## SO3 (P21/c)
HSE06+D3(BJ) results
calculated direct gap E_g,dir: 7.850 eV

## AuSbO₄ (I-4, tetragonal)
r2SCANh results
calculated direct gap E_g,dir: 3.459 eV

## CaAl₂TiO₆ (R3, rhombohedral)
GW (G0W0@HSE06) results
calculated direct gap E_g,dir: 5.978 eV

## zinc-blende cadmium sulphide, +2% uniaxial strain along [001]
HSE06 results
calculated direct gap E_g,dir: 1.867 eV
measured: unstrained CdS (sphalerite, F-43m): band gap = 2.42 eV (298 K)

## Sn2Ge2SSe3 (R3m)
HSEsol results
calculated direct gap E_g,dir: 0.385 eV

## K₂BeGeTe₄ (I-4, tetragonal), +1% biaxial strain in the (001) plane
HSE06 results
calculated direct gap E_g,dir: 2.076 eV

## AlB2N3 (P-4m2), +1.5% biaxial strain in the (001) plane, other dimensions held
LDA results
calculated direct gap E_g,dir: 3.190 eV

## Ag₂ZnSiSSe₃ (Cm, monoclinic)
BEEF-vdW results
calculated direct gap E_g,dir: 0.562 eV

## ordered Cd₀.₈Zn₀.₂S₀.₂Te₀.₈ (R3m, rhombohedral)
N12 results
calculated direct gap E_g,dir: 0.421 eV

## TiSe₂Cl₂ (P-1, triclinic)
HISS+SOC results
calculated direct gap E_g,dir: 2.246 eV

## NaHTe (C2, monoclinic)
HSE06 results
calculated direct gap E_g,dir: 3.382 eV

## molybdenum dinitride (P6₃/mmc, hexagonal), at 10 GPa
MGGAC results
calculated direct gap E_g,dir: 1.329 eV